Computed values

* yttrium bismuth oxide Y2BiO2 [I4/mmm], Zn_Bi, 1 of 5 replaced: r2SCAN+SOC energy of substitution 1.7 eV
* Sc3Co8Sn [P3m1], Zn substituting for Co (site 1 of 4), 1 in 24: r2SCAN energy of substitution -0.1 eV
* barium iron silicide BaFeSi3 [I4mm]: HISS DOS within ~0.4 eV of EF 0.321 states/eV per atom
* SrHfPt intermetallic [P4/nmm]: rev-vdW-DF2 DOS within ~0.2 eV of EF 0.877 states/eV per atom
* barium tin sulfide Ba5SnS6 [C2/m], (010) facet, 6.6 Å thick film: HSE06 calculated E_gap 1.5 eV
* Cs2Rb4Au6SbAs3 [Pm]: r2SCAN CBM effective mass 0.29 m_e
* Pb3S2Te [P-1], neutral v_Pb (next to 5 S and 1 Te), pure-element reservoirs, 24-atom supercell: PBEsol formation enthalpy 2.2 eV
* 1T-HfTe2 [P-3m1], Pt substituting for Hf, 1 in 9: rVV10 energy of substitution 2.1 eV
* silver tin antimonide Ag6SnSb [P4/mmm]: LDA (VWN) DOS within ~0.4 eV of EF 0.294 states/eV per atom
* Mg2LaPt intermetallic [Cmcm]: r2SCAN elastic Debye temperature θD 245.3 K
* MnFeNi6 intermetallic [P4/mmm]: optPBE-vdW DOS within ~0.4 eV of EF 0.868 states/eV per atom, spin polarization around the Fermi energy -18.27 %, largest on-site spin moment 3.224 μB
* HfS3 [P21/m], Ce substituting for Hf, 1 in 12: HSE06+D3(BJ) calculated maximum bandgap in the neighbourhood of the Fermi energy 2.037 eV, calculated gap between the highest occupied and lowest unoccupied levels 2.037 eV [observed: undoped HfS3 (ZrSe3 type, P21/m): optical gap = 2.8 eV (optical absorption)]
* BaMg2Ag4Zn [R-3m], (11-20) surface, 11.5 Å film: HSE06 (remark: doubtful: it includes the strain energy of another functional's geometry) surface energy per unit area 0.6 J/m²
* Ra2GeO4 [I4/mmm], (001) facet, 13.3 Å thick film: HSE06 ionization potential (IP) 3.6 eV
* RbNdO2 [R-3m], (11-20) surface, 3.6 Å film: PBEsol+SOC EA 1.6 eV
* indium tin telluride In4SnTe5 [I4/mmm], (100) facet, 8.8 Å thick film: PBEsol DOS within ~0.2 eV of EF 0.457 states/eV per atom